Formula	Space group	Case	Theory	Lattice constant a [Å]	Lattice constant b [Å]	Lattice constant c [Å]	Density [g/cm³]	Mean distance to the nearest neighbour [Å]	Shortest distance from Pd to its first shell of neighbours [Å]
Pd$_{2}$SiGe	P2$_{1}$	-3% strain applied along the [010] axis	DFT (PBE)	5.017	4.581	5.577	8.188	2.475	2.410